Simulation summary

Crystal	Space group	Case	Theory	Result
PbSnSSe	R3m	-0.8% uniaxial strain along [1-100]	LDA	strain energy 0.338 meV/atom; longitudinal stress in uniaxial tension (+) or compression (−) -0.499 GPa
ZrSn2S2Se4	P3m1	-2.4% uniaxial strain along [0001]	r2SCAN+D3(BJ)	strain energy 1.499 meV/atom; longitudinal stress in uniaxial tension (+) or compression (−) -0.829 GPa
Mg2Cd4TeSSe4	C2/m	-2.25% biaxial strain in the (001) plane	N12	strain energy 8.527 meV/atom; average in-plane stress (tensile positive) -2.623 GPa
wurtzite BN	-	[1-100]–[11-20] shear strain: +3.38%	r2SCAN+D4	strain energy 8.891 meV/atom; shearing stress 14.37 GPa
B1 CdO	-	-0.8% uniaxial strain parallel to [001]	r2SCAN	strain energy 0.384 meV/atom; longitudinal stress in uniaxial tension (+) or compression (−) -1.196 GPa; electronic DOS in a window of about ±0.2 eV centered on the Fermi energy 0.044 states/eV per atom
β-HgS	-	(001) plane strained biaxially by +3%	PET-OMAD-S+D3(BJ) (machine-learned potential)	strain energy 3.755 meV/atom; average in-plane stress (tensile positive) 0.922 GPa
Sc2InN3	P-3m1	+1% uniaxial strain along [0001], other dimensions held	r2SCAN	strain energy 1.314 meV/atom; longitudinal stress in uniaxial tension (+) or compression (−) 3.990 GPa
tetragonal CsPb2F5	I4/mmm, No. 139	+1.6% [100] uniaxial strain, lateral dimensions fixed	r2SCAN	strain energy 1.432 meV/atom; longitudinal stress in uniaxial tension (+) or compression (−) 1.469 GPa
triclinic CsVOBrCl3	P1, No. 1	(100) plane strained biaxially by -2%	LDA	strain energy 1.506 meV/atom; average in-plane stress (tensile positive) -0.515 GPa
Ga3AlAsSb3	Pmm2	+2.4% biaxial strain in the (100) plane	r2SCAN	strain energy 12.10 meV/atom; average in-plane stress (tensile positive) 2.864 GPa
15R-SiC	R3m	+0.8% uniaxial strain along [11-20]	Tersoff (force field)	strain energy 0.922 meV/atom; longitudinal stress in uniaxial tension (+) or compression (−) 3.571 GPa
AgIn3Sb2Te2	P-4m2	+2% biaxial strain in the (001) plane	GAM	strain energy 3.681 meV/atom; average in-plane stress (tensile positive) 0.796 GPa